DFT results

Heusler YCu2In [Fm-3m, No. 225] was studied in DFT (r2SCAN), where its density of states within about 0.2 eV of the Fermi level equals 0.327 states/eV per atom and its mean Fermi velocity equals 7.200 10⁵ m/s.
As3Se2S [P-3m1, No. 164] (under 20 GPa pressure) was studied in DFT-PBEsol, where its volume equals 16 Å³ per atom.
Within mBJ, Ba2TiSnO6 [Fm-3m, No. 225] is found to have a mean electron effective mass of 0.46 electron masses.
Within DFT (LDA), Mn2Ta2O7 [Fd-3m, No. 227] (ferromagnetic order) is found to have a largest spin moment on one atom of 4.468 μB.
Ga3P2As [P3m1] was studied in SevenNet-l3i5 (machine-learned potential), where its elastic constant C44 equals 31.57 GPa, its Poisson's ratio (Hill average) equals 0.272, its Vickers hardness (empirical estimate) equals 5.432 GPa, its longitudinal speed of sound in a polycrystal equals 5.098 km/s, its transverse speed of sound in a polycrystal equals 2.855 km/s and its elastic Debye temperature equals 339.2 K.
ZrWO2 [P-6, No. 174] was studied in revTPSS, where its density of states within about 0.4 eV of the Fermi level equals 0.573 states/eV per atom.
ZrPbS [P4/nmm, No. 129] (ε_biax = -3% in the (001) plane) was studied in r2SCAN+rVV10 (remark: doubtful: it includes the strain energy of another functional's geometry), where its energy relative to the unstrained cell equals 41.65 meV/atom.
Within PET-OMat-S (machine-learned potential), La2NiSnO6 [P4/mmm, No. 123] (remark: without LO-TO splitting) is found to have a highest zone-center phonon frequency of 773 cm⁻¹.
Within GFN1-xTB (tight binding), β-Ga2O3 [C2/m, No. 12] (uniaxial [010] strain of +2%) is found to have an energy relative to the unstrained cell of 2.011 meV/atom and a uniaxial stress, positive in tension of 2.850 GPa.
galena (PbS) [Fm-3m, No. 225] was studied in GW (G0W0 from PBE), where its computed band gap equals 0.7 eV. Measurements on it find a band gap of 0.41 eV (cubic, 298 K).
Within revPBE, CdHgSe2 [P-4m2, No. 115] (ε_biax = -1% in the (001) plane) is found to have a volume of 31 Å³ per atom.
Within BLYP, Pd5IrGeSi2 [Amm2, No. 38] is found to have a formation energy of -0.4 eV per atom.
Within DFT (r2SCAN), SnSiO4 [I-4, No. 82] (remark: doubtful) is found to have a hole mass (harmonic mean over directions) of 4.536 m_e.
Within DFT (r2SCAN), ZnTe [F-43m, No. 216] (ε_biax = +3% in the (001) plane) is found to have an energy relative to the unstrained cell of 10.19 meV/atom and a mean in-plane stress, positive in tension of 1.832 GPa.
Pt3Ni3GeSi2 [I-4m2, No. 119] was studied in DFT-PBE, where its volume equals 15 Å³ per atom.
Ge2SbS2I3 [Cmcm, No. 63] was studied in HSE06@PBE, where its computed smallest direct gap equals 1.371 eV.